First-principles data

[MS1] Ti3Rh2Pd (P4/mmm), (110) surface, 4.1 Å film: work function φ = 4.10 eV
[HSE06] Co (cobalt) (P6/mmm), (0001) surface, thickness t = 10.4 Å: maximum spin magnetic moment on a single atom = 2.279 Bohr magnetons
[r²SCAN+D3(BJ)] CuV₃ (Cmmm), (0 1 0) surface, thickness t = 9.7 Å: work function φ = 4.51 eV
[PBEsol] PdCs₂TeO₆ (P-3m1): softest optical mode frequency at q = 0 (negative if unstable) = 30.07 1/cm, ⟨ε∞⟩ = 3.819, orientationally averaged refractive index in the long-wavelength limit = 1.954, birefringence (ne − no) = 0.652
[r2SCAN] MAX-phase niobium gallium carbide, point defect Bi(Nb), on 1 of 16 sublattice sites: length of lattice vector a = 3.158 angstrom, unit-cell edge length c = 13.78 angstrom, average distance from the dopant site to its 3 nearest neighbors = 2.705 angstrom, relative change in volume per atom = 2.965 %
[SevenNet-l3i5 (machine-learned potential)] Pd₂TeSe₆ (P-31m), (11-20) surface, thickness t = 6.7 Å: surface formation energy = 0.02 J m⁻²
[r2SCAN] CoNi2Sn4 (C2/m), (001) surface, 10.0 Å film: electronic density of states near the Fermi level (within about 0.2 eV) = 0.515 states/eV per atom
[r2SCAN] TaSi₂ (tantalum disilicide) (P3₁12), point defect Zn(Si), on 1 of 18 sublattice sites: electronic density of states near the Fermi level (within about 0.4 eV) = 0.265 states/eV per atom
[PBEsol+DMFT] Al₄FeMn₃ (P4/mmm): largest lasting magnetic moment of any d shell in the paramagnetic regime = 2.104 Bohr magnetons, largest unscreened (instantaneous) d-shell local moment = 2.651 Bohr magnetons
[r2SCAN] Ni₂Rh₇ (P-31m), (10-10) surface, thickness t = 7.9 Å: work function φ = 4.37 eV
[r²SCAN-L] Ti3C2N (Immm) (remark: doubtful: it includes the strain energy of another functional's geometry): enthalpy of formation = -1.34 eV per atom
[PBEsol] PdTl₂Br₄ (P4/mmm), neutral point defect V(Tl), 28 atoms per supercell, pure elements as reference: ΔEf = 1.93 eV
[HSE06] Cs3PSe3 (R3m): calculated E_gap = 2.90 eV
[r2SCAN] Al₃FeTi₂ (P6₃/mmc): electronic density of states near the Fermi level (within about 0.4 eV) = 0.757 states/eV per atom, spin polarization near the Fermi level = -0.49 %, maximum spin magnetic moment on a single atom = 1.957 Bohr magnetons
[WC] Cu₃Ag₂ (P4/mmm), (1 0 0) surface, thickness t = 9.8 Å: electronic density of states near the Fermi level (within about 0.2 eV) = 0.316 states/eV per atom
[r2SCAN] La6GaSn2, (10-10) film, about 7 Å thick (on the ordered crystal's own axes): electronic density of states near the Fermi level (within about 0.2 eV) = 1.476 states/eV per atom
[HSE06] fergusonite yttrium niobate (C2/c), point defect Cd(Nb), on 1 of 4 sublattice sites: length of lattice vector a = 7.603 angstrom, unit-cell parameter b = 11.09 angstrom, unit-cell edge length c = 5.387 angstrom, average distance from the dopant site to its 4 nearest neighbors = 2.210 angstrom, relative change in volume per atom = 2.059 %
[PBEsol+DMFT] L10 FeNi, point defect Sn(Ni), with 25% tin: largest lasting magnetic moment of any d shell in the paramagnetic regime = 1.989 Bohr magnetons, largest unscreened (instantaneous) d-shell local moment = 2.429 Bohr magnetons
[TM] InHg₂AgS₄ (Cm), point defect Sb(Hg) (site 1 of 2), on 1 of 8 sublattice sites (remark: doubtful: it includes the strain energy of another functional's geometry): substitution energy = 0.64 eV
[r2SCAN] PbAgLa (P6₃mc): electronic density of states near the Fermi level (within about 0.2 eV) = 0.170 states/eV per atom
[r2SCAN] Mg2Sc3GaO8 (Cm), Cl substituting for O (site 5 of 8), 1 in 16: length of lattice vector a = 17.68 angstrom, unit-cell parameter b = 3.372 angstrom, unit-cell edge length c = 5.812 angstrom, average distance from the dopant site to its 4 nearest neighbors = 2.495 angstrom, relative change in volume per atom = 5.465 %
[r2SCAN] USi₃ (uranium trisilicide) (Pm-3m): length of lattice vector a = 4.008 angstrom; vs experimental value: a = 4.035 Å (Cu3Au type)
[PBEsol] CsK3Mg2Pb2 (Pm), Na substituting for Mg, 1 in 8: electronic density of states near the Fermi level (within about 0.4 eV) = 0.545 states/eV per atom
[DD-RSH-CAM] tetragonal perovskite potassium niobate, point defect Hf(Nb), on 1 of 6 sublattice sites: calculated width of the largest electronic gap close to EF = 3.284 eV, calculated ε(lowest unoccupied) − ε(highest occupied) = 0.000 eV, total magnetic moment per cell = 1 Bohr magnetons, maximum spin magnetic moment on a single atom = 0.161 Bohr magnetons
[r2SCAN] In2Al5P3As4 (R3m): length of lattice vector a = 4.040 angstrom, unit-cell edge length c = 69.32 angstrom
[HSE06] Sn₂Mg₂Ca₂Ba (R-3m), point defect Pb(Mg), on 1 of 8 sublattice sites: electronic density of states near the Fermi level (within about 0.4 eV) = 0.214 states/eV per atom
[SOGGA] Ti₅S₄ (I4/m), point defect N(S), on 1 of 12 sublattice sites: electronic density of states near the Fermi level (within about 0.4 eV) = 0.746 states/eV per atom
[LDA] ZnCdMg₂S₄ (Cm), (0 1 0) surface, thickness t = 4.0 Å (remark: doubtful: it includes the strain energy of another functional's geometry): surface formation energy = 0.60 J m⁻²
[r²SCAN+SOC] Y₂Mg₃ (P4/mmm), neutral point defect V(Y) (8-fold site), 40-atom host supercell, Y-rich regime (remark: doubtful: it includes the strain energy of another functional's geometry): ΔEf = 1.89 eV
[HSE06] Zn₂Ag₂Ba (I4/mmm), (1 0 0) surface, thickness t = 4.7 Å (remark: doubtful): electronic density of states near the Fermi level (within about 0.2 eV) = 0.457 states/eV per atom
[rev-vdW-DF2] Ti5Rh3 (P63/mcm), Zr substituting for Ti (8-fold site), 1 in 20: electronic density of states near the Fermi level (within about 0.4 eV) = 1.197 states/eV per atom
[r²SCAN0] PtCs₂I₂Br₂ (Pmm2): calculated E_gap = 3.69 eV